First-principles data

With ωB97M-V/SMD//B3LYP-D4, we obtain for the oxidative attack of aqueous H2O2, accompanied by the F⁻ ion, on the Si–Ge bond of the SiGe model cluster SiH2(OH)-GeH3 (stepwise oxidation mechanism, with 3 additional explicit waters, etchant as a preformed complex at 1 M) (remark: this method missed its lab check) a relative electronic energy of the product complex (separated reactants set to zero) of -507.9 kJ mol⁻¹.
With ωB97M-V/SMD//B3LYP-D4, we obtain for transition state no. 3 for the aqueous hydrolysis of the Si-O bond in the SiO2 cluster model SiF3-OSiH3 by H2O (2 further explicit waters, in pure water, associative path; at this point: H transfer) a Wiberg bond index of the Si–O bond to the leaving group of 0.46, a central Si atomic charge (IAO) of 2.02 e and a partial charge on the leaving oxygen from intrinsic atomic orbital analysis of -0.90 e.
Calculations on O-deficient site (V_O) with added S close to the a-Al2O3/a-In3GaZn2O8 interface (in the amorphous In3GaZn2O8, 0.4 Å away from interface 1) with DFT-HSE06 (remark: one site in one model; a metastable level; the glass itself may hold the carrier; the passivant doesn't stay bonded at the defect; includes a wider rearrangement of the stack; an unsure charge correction; its depth differs with its charge; this method missed its lab check) yield an E_t − E_v (+6/+5), a-In3GaZn2O8 of 2.24 eV and an E_t − E_v (+5/+4), a-In3GaZn2O8 of 1.65 eV.
Calculations on the oxygen-aluminum pair (O_i–Al_Ga) in InGaZnO4 (indium gallium zinc oxide) (space group P2/m) (ordered cation arrangement, net magnetization 1 μB (q = -1), 0 μB (q = -2), local-minimum rather than ground-state structure for q = -2) with DD-r2SCAN (remark: one charge is never the lowest (negative U); the pair isn't bound at some charges) yield a trap level E_t − E_v (-1/-2) of 3.01 eV and a trap depth E_c − E_t (-1/-2) of 1.08 eV.
With DD-RSH-CAM, we obtain for interstitial Al in C (space group Fd-3m) (remark: a lower state may be missing; this method missed its lab check) a donor ionization energy (+1/0) of 3.44 eV.
Calculations on SiH2I adsorbed on Si-terminated Mo3Si(110) precovered with 3.0 CO per nm² (1.35 nm² cell) with RPBE//rev-vdW-DF2 (remark: the same calculation in rev-vdW-DF2 missed its lab check on clean surfaces; an adsorbed state may be short-lived) yield a formation energy E_f with respect to gaseous SiH4, HI and H2 of -1.34 eV.
Calculations on Cr on Hf's site in HfZrO4 (space group Pc) (net spin 3 μB at charge -1 and 4 μB at charge -2) with DD-r2SCAN + one-dimensional multiphonon theory with HSE06 coupling (remark: from an extrapolated curve; such values missed their lab check badly, and real capture can be far faster) yield a direct MPE electron capture cross section at 300 K (initial charge -1) of 4.8e-17 cm².
With LAK on r2SCAN geometries, we obtain for an O atom (bonded to 3 Ga; 3.99 Å from the defect) at an O vacancy (charge 0; the missing O was bonded to 3 Ga; nearest metals Ga at 1.4 Å, Ga at 1.7 Å, Ga at 2.3 Å, Ga at 3.0 Å and Ga at 3.6 Å) in amorphous Ga2O3 (remark: such values missed their lab check; a learned potential made the glass) a NQCC C_Q for ¹⁷O of 3.54 MHz.
With harmonic transition-state theory on optB88-vdW//rev-vdW-DF2, we obtain for the conversion of SiH4* and F* to SiH3* and HF* on the Si-terminated (210) facet of HfSi (unit cell with b < c < a) (remark: the same calculation in rev-vdW-DF2 missed its lab check on barriers) a log₁₀(k_1/s⁻¹), forward step, per site with θ = 1 for each adsorbed reactant, T = 200 °C of -4.8, a log₁₀(k_1/s⁻¹), forward step, per site with θ = 1 for each adsorbed reactant, T = 300 °C of -1.6, a log₁₀(k_1/s⁻¹), forward step, per site with θ = 1 for each adsorbed reactant, T = 400 °C of 0.7 and a log₁₀(k_−1/s⁻¹), reverse step, per site with θ = 1 for each reacting adsorbate, T = 300 °C of 11.2.
Calculations on amorphous indium gallium zinc oxide (In:Ga:Zn = 1:2:1 in atomic ratio) with interstitial hydrogen (171-atom supercell, sample 8) with DFT-r2SCAN (remark: a learned potential made the glass; the activation energy is too high, to judge by measurements) yield a minimax barrier for long-range diffusion starting at the lowest-energy site, charge state +1 of 1.44 eV.
With optB86b-vdW on r2SCAN geometries, we obtain for substitutional chromium on the niobium site in NbSi2 (niobium disilicide) (space group P6222) (chemical potentials bounded by the elemental phases or spontaneous vacancy formation, competing compounds not considered) (remark: not checked against measurements) a solution energy of Cr under Nb-rich conditions, relative to bulk Cr of 1.31 eV and a solution energy of Cr under Si-rich conditions, relative to bulk Cr of -0.28 eV.
Calculations on an O atom (bonded to 1 In and 1 Ga; to 1 In and 2 Ga without the defect; 1.40 Å from the defect) at an O vacancy with two H 2.1 and 4.1 Å away (charge +2; as one H on metal and a hydroxyl; the missing O was bonded to 1 In and 2 Ga; the metals nearest to the vacant site are Ga at 2.4 Å, In at 2.5 Å, Ga at 2.6 Å, In at 3.2 Å and In at 3.3 Å) in amorphous In-Ga-Zn-O (In:Ga:Zn = 3:2:1) with LAK on r2SCAN geometries (remark: such values missed their lab check; a learned potential made the glass) yield a NQCC C_Q for ¹⁷O of -4.69 MHz.
With transition-state theory with Eckart tunneling on PBE0-D3(BJ)//ωB97X-D3(BJ), we obtain for the gas-phase reaction MoCp2 + SiF(OH)(OSiH3)2 → MoH(OSiF(OSiH3)2)Cp2 (second reactant: a molecular model of a silanol beside a fluoride; surface modeled: silica) (remark: not checked against measurements; needs a change of spin, so may be far slower; another path, which needs no crossing of spins, may set the rate) a common logarithm of the limiting high-pressure second-order rate constant in cm³/(molecule·s) at 100 °C via the singlet pathway of -20.1, a common logarithm of the limiting high-pressure second-order rate constant in cm³/(molecule·s) at 200 °C via the singlet pathway of -19.6, a common logarithm of the limiting high-pressure second-order rate constant in cm³/(molecule·s) at 300 °C via the singlet pathway of -19.2 and a common logarithm of the limiting high-pressure second-order rate constant in cm³/(molecule·s) at 400 °C via the singlet pathway of -18.9.
Calculations on Pca2₁ HfO2 with 6.25% Gd on cation sites, compensated by vacancies on 1.56% of O sites (on a (111) polar-phase template at -1% epitaxial strain, in its own energetically favored orientation, one Hf30Gd2O63 quasirandom configuration) with DFT (LDA) (remark: not checked against measurements) yield an energy relative to the polar o-phase (Pca2_1) film of 0.0 meV per formula unit.
Calculations on C on O's site next to Y on Zr's site in monoclinic ZrO2 (space group P21/c) (charge +3, at a 3-fold site of O, C1 symmetry, local vibrational mode: the 3rd highest of 3) with HSE06 at r2SCAN's lattice (remark: its lab check passed, but had no case like this) yield a mode frequency (harmonic) of 869 1/cm.
Calculations on H_i near the Si3N4/GaN interface, both polar faces of GaN (2.3 Å into GaN, measured from its Ga-face (0001) junction with Si3N4 (interface 1), N coordination 1 at defect charge +1, Ga coordination 2 at defect charge -1) with DFT-r2SCAN (remark: one site in one model; the same calculation in HSE06 missed its lab check) yield a Fermi level position above the GaN VBM where the stable charge state changes between +1 and -1 of 2.21 eV.